Simulation summary

- HfSiO4 (space group I41/amd), interstitial H: r2SCAN with HSE06 band edges transition level above valence band (+1/-1) 4.61 eV, transition level below conduction band (+1/-1) 2.64 eV
- Sr2MgH6 (space group P-3m1), Mg-on-Sr antisite: HSE06 (remark: further charges may be stable) transition level above valence band (+2/0) 1.11 eV, transition level below conduction band (+2/0) 2.61 eV, transition level above valence band (0/-2) 3.27 eV, transition level below conduction band (0/-2) 0.45 eV